Computed values

When ThCd2 [P6/mmm, No. 191] is calculated with DFT (r2SCAN), the electronic DOS in a window of about ±0.2 eV centered on the Fermi energy is 0.755 states/eV per atom and the mean Fermi speed is 4.862 10⁵ m/s.

When In_Ti in SnTiS4 [P-3m1, No. 164] (1 out of 4) is calculated with r2SCAN+D3(BJ), the length of lattice vector a is 3.603 Å, the unit-cell parameter c is 11.36 Å, the mean distance between the dopant and its 6 nearest neighbours is 2.592 Å and the volume change per atom is 0.786 %.

When TiTaO4 [I41md] is calculated with DFT (PBE), the electronic DOS in a window of about ±0.4 eV centered on the Fermi energy is 0.451 states/eV per atom, the spin polarization around the Fermi energy is 64.36 % and the largest local magnetic moment (spin contribution) is 0.534 μ_B.

When neutral Vac_S (site 1 of 3) in ZrSSe [P3m1, No. 156] (simulation box of 36 atoms) is calculated with PBE+D3(BJ) (remark: doubtful: the moment doesn't fit the electron count, so bands are partly filled on this k-mesh), the total spin moment per cell is 1.768 μ_B and the largest local magnetic moment (spin contribution) is 0.182 μ_B.